Simulation summary

With r2SCAN, we obtain for BaB<sub>2</sub>S<sub>6</sub> [Cmce] a hydrostatic pressure coefficient of the energy gap of -49.2 meV/GPa, a calculated band gap volume deformation potential of 1.34 eV, a calculated derivative of the smallest direct gap with respect to ln V of 1.53 eV and a bulk modulus of 27.1 GPa.

Calculations on SnPd<sub>2</sub>Y<sub>2</sub> [P4/mbm] with r2SCAN yield a mean imaginary dielectric constant ε₂ due to interband transitions at wavelengths of 800 to 2500 nm of 34.

Calculations on Pd<sub>2</sub>CoF<sub>9</sub> [C2] with r2SCAN+U yield a hole band mass in a direction inclined at 20° to [100] of 1.7 mₑ, a m<sub>h</sub>* along b of 2.3 mₑ and a hole effective mass at 20° from the c* axis of 5.7 mₑ.

With r2SCAN, we obtain for GaAgO<sub>2</sub> [R3m] a ΔE<sub>hull</sub> of 81 meV/atom, a cohesive energy (E<sub>coh</sub>) of 4.19 eV per atom and a D<sub>calc</sub> of 7.50 g/cm^3.

With r2SCAN, we obtain for MoCr4Ru [F-43m] a volume-normalized absorption cross section of a small nanosphere in water (400–700 nm) of 8.7 μm²/μm³ and a volume-normalized absorption cross section of a small nanosphere in water (700–1350 nm) of 2.4 μm²/μm³.

Calculations on Zn<sub>3</sub>PtZr [P2<sub>1</sub>/m] with r2SCAN yield a principal EFG component V<sub>zz</sub> at the Zr site of 5.12 ×10²¹ V/m², an asymmetry parameter of the electric field gradient at Zr of 0.65, a modulus of the zirconium nuclear quadrupole coupling e²Qq/h of 21.8 MHz and a highest Zr NQR frequency of 6.11 MHz.

Calculations on AlZn<sub>7</sub> [P-6m2] with r2SCAN yield a reflectivity (450 nm) of 85 %, a reflectivity (550 nm) of 82 %, a reflectivity (633 nm) of 80 % and a reflectivity (650 nm) of 79 %.

With r2SCAN, we obtain for KThReN4 [P21/m] a ΔH<sub>f</sub> of -0.90 eV per atom.

With r2SCAN, we obtain for Sc4Mn2Zn3C3 [C2/c] a N(E<sub>F</sub>) of 0.27 per eV per atom.

With r2SCAN, we obtain for Sc6RuRh [I4/mmm] a reflectivity (450 nm) of 42 %, a reflectivity (550 nm) of 43 %, a reflectivity (633 nm) of 43 % and a reflectivity (650 nm) of 44 %.

Calculations on Hf<sub>3</sub>CBi [Cmcm] with r2SCAN yield a principal EFG component V<sub>zz</sub> at the C site of -0.48 ×10²¹ V/m², an asymmetry parameter of the electric field gradient at C of 0.33, a principal EFG component V<sub>zz</sub> at the Bi site of -7.00 ×10²¹ V/m², an asymmetry parameter of the electric field gradient at Bi of 0.09, a modulus of the bismuth nuclear quadrupole coupling e²Qq/h of 71.4 MHz and a highest Bi NQR frequency of 11.9 MHz.

With r2SCAN, we obtain for OsCaRaO<sub>6</sub> [P312] a DOS effective mass m<sub>d</sub>* of the conduction band of 1.5 mₑ, a N<sub>C</sub> (300 K) of 4.5e+19 cm⁻³, an energy of the next conduction band above the lowest one of 0.29 eV, a hole mass of 2.0 mₑ, a DOS effective mass m*<sub>DOS</sub> (holes) of 1.8 mₑ and a N<sub>v</sub> at room temperature of 5.9e+19 cm⁻³.